Task: estimate the r2SCAN result for half-Heusler VFeSb (uniaxial strain ∥ [001]: +1.5%).
Answer: strain energy 2.763 meV per atom and axial stress under uniaxial loading (tensile positive) 3.719 GPa

Q: What does r2SCAN+SOC give for tantalum phosphide (No. 109) ((001) biaxial strain, ε = -1.6%)?
A: The strain energy is 10.70 meV per atom and the average in-plane stress (tensile positive) is -6.859 GPa.